RPBE predicts that diffusion of S through the fcc Ir lattice (remark: the same calculation in r2SCAN missed its lab check) has an activation energy including any defect formation of 2.62 eV.
PBEsol gives Mg diffusion within the Σ5 symmetric tilt grain boundary with (310) boundary plane and [001] tilt axis in fcc Cu (remark: the same calculation in r2SCAN missed its lab check; may depend on the cell's width) an activation energy including any defect formation (along [001]) of 1.67 eV, an activation energy in the easiest direction minus the bulk's of -0.20 eV and an activation energy in the easiest direction minus the bulk's, plus the segregation energy of -1.16 eV.
r2SCAN gives intergranular aluminum diffusion along the Σ3(111)[1-10] symmetrical tilt boundary in fcc rhodium (remark: this method missed its lab check) an activation energy including any defect formation (along [1-10]) of 3.24 eV, an activation energy including any defect formation (along [11-2]) of 3.24 eV, an activation energy in the easiest direction minus the bulk's of -0.22 eV and an activation energy in the easiest direction minus the bulk's, plus the segregation energy of -0.31 eV.
PBEsol predicts that Nb diffusion along the Σ7 (21-30)[0001] symmetric tilt grain boundary in hcp Ru (remark: the same calculation in r2SCAN missed its lab check; may depend on the cell's width) has an activation energy including any defect formation (along [0001]) of 3.55 eV, an activation energy in the easiest direction minus the bulk's of -1.79 eV and an activation energy in the easiest direction minus the bulk's, plus the segregation energy of -3.02 eV.